Simulation summary

crystal & system & functional & remark & result \\
\hline
otherwise uncovered (11$\bar{2}$0) surface of InN & reaction CH3* + H* → CH4(g) (recombinative desorption) at two bonded surface atoms (In-CH3 and N-H), lateral cell area of 1.40 nm² & r2SCAN+rVV10 & the surface rearranged as it relaxed & zero-point energy correction to the reaction energy to the separated products -0.05 eV \\
amorphous HfAl$_{2}$O$_{5}$ network & reaction Al-O + HCl → Al-Cl + H-O of one molecule with one Al-O bond, at a typical Al–O–Al linkage of 139°, breaking bond 1.68 Å, target Al bonded to 4 O, leaving O to 2 Al & r2SCAN+rVV10 & a learned potential made the glass; other bonds change too; the molecule falls apart with no barrier; the attacked bond doesn't fully break & ΔE$_{ZPE}$ for the reaction (starting from the free gas and the empty glass) 0.17 eV \\
bare rutile SnO2(110) & ligand transfer O* + NbCl5 → O-NbCl4* + Cl*, which hands Cl to a top Sn atom (originally bonded to 5 O), 1.29 nm² cell & r2SCAN+rVV10 & sensitive to the slab's thickness & zero-point energy correction to the reaction energy, from separated reactants to product 0.03 eV \\
Si(100)-2×1 surface with one OH and one H per dimer and all OH groups aligned on one side of the row & reaction O-H* + O-SiH3* → (O)2SiH2* + H2 (later ligand exchange; following O-H* + SiH3(NiPr2) → O-SiH3* + HNiPr2; the grafted Si is bonded to one O of the surface), lateral cell size 1.18 nm² & r2SCAN+rVV10 & may be largely strain & zero-point correction to the reaction energy to the separated products -0.18 eV \\